Computed values

When AuGa [Pnma] (r2SCAN-relaxed structure, b < a < c) is calculated with DFT-r2SCAN, the ballistic conductance per unit area across the (111) plane is 0.571 ×10¹⁵ S/m².